Ba2AlGa3Se8 in Pm / DFT (PBEsol) / hole mass (harmonic mean over directions) 0.793 m_e / shear modulus (Hill average) 16.62 GPa / Young's modulus (Hill average) 42.08 GPa / highest zone-centre vibration of the computed cell 380.4 cm⁻¹ / energy of mixing from BaGa2Se4 and BaAl2Se4 in the Cccm structure 0.542 meV/atom / Poisson's ratio (Hill average) 0.266